DFT results

Cs3Au3P2 (R-3m, rhombohedral), ε_[11-20] = +2.25%, uniaxial
functional: SCAN+rVV10
volume: 32.0 Å³ per atom

ZnPS3 (R-3, rhombohedral)
functional: evGW0@PBEsol
calculated band gap: 3.51 eV
experiment: ZnPS3 (C2/m): optical gap = 3.4 eV

Pb4SSe2Te (P4mm, tetragonal)
functional: DFT (r2SCAN)
volume: 30.6 Å³ per atom

Cs3Rb5Te4 (Pm, monoclinic)
functional: DFT (r2SCAN)
mean electronic relative permittivity: 3.691
long-wavelength refractive index (mean over directions): 1.921